Formula	System	Functional	Remark	Result
GeO₂ on Ge(111) with Sb incorporated on Ge sites at the interface	incorporated dose: 1.79x10^14 at/cm2	r2SCAN meta-GGA	another sort of site lies lower; energies inside the oxide are probably several eV too high; an idealized interface; this method failed its lab check	energy relative to the main interface site (in place of Ge, in the interior of GeO2) 1.07 eV; energy relative to the main interface site (in place of O, in the interior of GeO2) 0.33 eV
H interstitial at the interface between the Ge layer and the underlying Si₀.₂₅Ge₀.₇₅(001)	incorporated dose: 1.59x10^14 at/cm2	r2SCAN meta-GGA	the alloy is an ordered stand-in	energy relative to the main interface site (as an interstitial, in the interior of Si0.25Ge0.75) -0.07 eV; energy relative to the main interface site (as an interstitial, in the interface) 0.00 eV; energy relative to the main interface site (as an interstitial, in the interior of Ge) 0.07 eV
N_Si at the SiO₂/Si(001) interface, interface model with a dimer	incorporated dose: 1.69x10^14 at/cm2	HSE06 hybrid DFT	another sort of site lies lower; energies inside the oxide are probably several eV too high; a lone dopant may differ; an idealized interface; this method failed its lab check	energy relative to the main interface site (in place of Si, in the interior of Si) 1.11 eV; energy relative to the main interface site (in place of Si, in the second atomic layer of Si) 0.00 eV; energy relative to the main interface site (as an interstitial, in the interface) -0.53 eV; energy relative to the main interface site (in place of Si, in the interior of SiO2) 12.25 eV
As in place of Si at the interface of SiO2 on Si(001), abrupt model	1.69×10¹⁴ per cm²	r2SCAN meta-GGA	energies inside the oxide are probably several eV too high; an idealized interface; this method failed its lab check	energy relative to the main interface site (in place of O, in the interior of SiO2) 1.33 eV
interstitial O at the TiSi(001)/Si(111) interface	incorporated dose: 1.95x10^14 at/cm2	HSE06 hybrid DFT	the contact is strongly strained; this method puts another site lower; an idealized interface; the same calculation in r2SCAN failed its lab check	energy relative to the main interface site (as an interstitial, in the interior of Si) -0.04 eV; energy relative to the main interface site (as an interstitial, in the interface) -0.11 eV; energy relative to the main interface site (as an interstitial, in the interior of TiSi) 0.67 eV
P_Ge at the NiGe(101)/Ge(111) interface	incorporated dose: 1.79x10^14 at/cm2	r2SCAN meta-GGA	an idealized interface; this method failed its lab check	energy relative to the main interface site (in place of Ge, in the interior of Ge) 1.28 eV; energy relative to the main interface site (in place of Ge, in the sixth atomic layer of Ge) 1.16 eV; energy relative to the main interface site (in place of Ge, in the third atomic layer of Ge) 0.95 eV; energy relative to the main interface site (in place of Ge, in the first atomic layer of Ge) 0.69 eV; energy relative to the main interface site (in place of Ge, in the first atomic layer of NiGe) 0.00 eV; energy relative to the main interface site (in place of Ge, in the second atomic layer of NiGe) 0.29 eV
Na as an interstitial at the interface of Si0.75Ge0.25 on Si(001)	1.69×10¹⁴ per cm²	HSE06 hybrid DFT	the alloy is an ordered stand-in	energy relative to the main interface site (as an interstitial, in the interior of Si) 0.16 eV; energy relative to the main interface site (as an interstitial, in the interface) 0.00 eV; energy relative to the main interface site (as an interstitial, in the interior of Si0.75Ge0.25) -0.02 eV
C49-TiSi₂(021)/Si(110) interface with Al substituted for Si	incorporated dose: 1.19x10^14 at/cm2	HSE06 hybrid DFT	the contact is strongly strained; an idealized interface; the same calculation in r2SCAN failed its lab check	energy relative to the main interface site (in place of Si, in the interior of Si) 1.41 eV; energy relative to the main interface site (in place of Si, in the third atomic layer of Si) 0.93 eV; energy relative to the main interface site (in place of Si, in the first atomic layer of Si) 0.00 eV; energy relative to the main interface site (in place of Si, in the fourth atomic layer of C49-TiSi2) 0.16 eV; energy relative to the main interface site (in place of Si, in the interior of C49-TiSi2) 0.13 eV
As in place of Ge or Si at the interface of PtSi(110) on Si0.5Ge0.5(111)	1.25×10¹⁴ per cm²	r2SCAN meta-GGA	a nearly equal site gives another shift; a lone dopant may differ; an idealized interface; this method failed its lab check	energy relative to the main interface site (in place of Si, in the first atomic layer of PtSi) 0.00 eV; energy relative to the main interface site (in place of Si, in the interior of PtSi) 1.66 eV
interfacial germanium impurity on silicon lattice sites, NiSi₂(001) on Si(001)	incorporated dose: 1.69x10^14 at/cm2	r2SCAN meta-GGA	an idealized interface; this method failed its lab check	energy relative to the main interface site (in place of Si, in the interior of Si) 0.00 eV; energy relative to the main interface site (in place of Si, in the seventh atomic layer of Si) 0.00 eV; energy relative to the main interface site (in place of Si, in the third atomic layer of Si) 0.00 eV; energy relative to the main interface site (in place of Si, in the second atomic layer of Si) 0.13 eV; energy relative to the main interface site (in place of Si, in the first atomic layer of Si) 0.28 eV; energy relative to the main interface site (in place of Si, in the interior of NiSi2) 0.56 eV
Sb substituting for Ge or Si at the CoSi₂(001)/Si₀.₅Ge₀.₅(001) interface	incorporated dose: 1.62x10^14 at/cm2	r2SCAN meta-GGA	a nearly equal site gives another shift; the contact is strongly strained; an idealized interface; this method failed its lab check	energy relative to the main interface site (in place of Si, in the interior of Si0.5Ge0.5) 0.60 eV; energy relative to the main interface site (in place of Ge, in the interior of Si0.5Ge0.5) 0.56 eV; energy relative to the main interface site (in place of Si, in the seventh atomic layer of Si0.5Ge0.5) 0.51 eV; energy relative to the main interface site (in place of Si, in the third atomic layer of Si0.5Ge0.5) 0.23 eV; energy relative to the main interface site (in place of Ge, in the second atomic layer of Si0.5Ge0.5) 0.21 eV; energy relative to the main interface site (in place of Si, in the first atomic layer of Si0.5Ge0.5) 0.03 eV
Sb-on-As substitutional defect at the interface of In₀.₅Al₀.₅As on (001)-oriented In₀.₅Ga₀.₅As	incorporated dose: 1.44x10^14 at/cm2	HSE06 hybrid DFT	-	energy relative to the main interface site (in place of As, in the interior of In0.5Ga0.5As) 0.00 eV; energy relative to the main interface site (in place of As, in the third atomic layer of In0.5Ga0.5As) 0.00 eV; energy relative to the main interface site (in place of As, in the first atomic layer of In0.5Ga0.5As) 0.06 eV; energy relative to the main interface site (in place of As, in the interior of In0.5Al0.5As) 0.12 eV
substitutional Sn on the Si site at the C54-TiSi₂(111)/Si(001) interface	incorporated dose: 1.12x10^14 at/cm2	r2SCAN meta-GGA	an idealized interface; this method failed its lab check	energy relative to the main interface site (in place of Si, in the interior of Si) 0.46 eV; energy relative to the main interface site (in place of Si, in the seventh atomic layer of Si) 0.44 eV; energy relative to the main interface site (in place of Si, in the third atomic layer of Si) 0.24 eV; energy relative to the main interface site (in place of Si, in the second atomic layer of Si) 0.00 eV; energy relative to the main interface site (in place of Si, in the first atomic layer of Si) 0.19 eV; energy relative to the main interface site (in place of Si, in the interior of C54-TiSi2) 1.25 eV
Sc in place of Al or Ga at the interface of Al0.5Ga0.5As on GaAs(001)	1.56×10¹⁴ per cm²	HSE06 hybrid DFT	-	energy relative to the main interface site (in place of Ga, in the interior of GaAs) 0.09 eV; energy relative to the main interface site (in place of Ga, in the second atomic layer of GaAs) 0.05 eV; energy relative to the main interface site (in place of Ga, in the first atomic layer of Al0.5Ga0.5As) 0.00 eV; energy relative to the main interface site (in place of Ga, in the interior of Al0.5Ga0.5As) -0.03 eV
S in place of Ge or Si at the interface of Ge on Si0.25Ge0.75(001)	1.59×10¹⁴ per cm²	r2SCAN meta-GGA	the alloy is an ordered stand-in	energy relative to the main interface site (as an interstitial, in the interior of Si0.25Ge0.75) -0.06 eV; energy relative to the main interface site (in place of Ge, in the interior of Si0.25Ge0.75) 0.01 eV; energy relative to the main interface site (in place of Ge, in the sixth atomic layer of Si0.25Ge0.75) 0.01 eV; energy relative to the main interface site (as an interstitial, in the interface) -0.05 eV; energy relative to the main interface site (in place of Ge, in the third atomic layer of Si0.25Ge0.75) 0.02 eV; energy relative to the main interface site (in place of Si, in the second atomic layer of Si0.25Ge0.75) 0.11 eV
Al(001)/GaAs(001) interface with As termination and Sn on the Ga site	incorporated dose: 1.56x10^14 at/cm2	r2SCAN meta-GGA	an idealized interface; this method failed its lab check on Si and Ge	energy relative to the main interface site (in place of Ga, in the interior of GaAs) 0.76 eV; energy relative to the main interface site (in place of Ga, in the sixth atomic layer of GaAs) 0.52 eV; energy relative to the main interface site (in place of Ga, in the fourth atomic layer of GaAs) 0.30 eV; energy relative to the main interface site (in place of Ga, in the second atomic layer of GaAs) 0.00 eV